Simulation summary

formula, space group, system, functional, computed band gap Eg [eV]
fluorite-type CoSi2, Fm-3m, "(110) surface, 3.8 Å film", DFT-r2SCAN, 0.00
Ga2La3Mg3Tl, No. 174, -, DFT-HSE06, 0.00